First-principles data

formula	case	method	remark	result
Ag at the coincidence interface of Rh(111) with Ta-terminated WC-type TaN(0001)	substituting on the most open Rh site, one solute atom per 1.00 nm², matched at 16:13 surface cells, rotated by 13.9°, TaN strained by 1.5% and 1.5%	r2SCAN	not checked against measurements; an idealized interface, with no sites tried inside the TaN	energy change on moving the solute from a substitutional site in bulk Rh to the segregation site 0.12 eV
indium impurity at the CSL Σ5 (210)[001] symmetric tilt boundary in fcc rhodium	A = 0.81 nm² per solute	RPBE	the same calculation in r2SCAN missed its lab check	min E_seg vs. substitutional solute in bulk Rh (E_seg < 0: segregation favored) -0.76 eV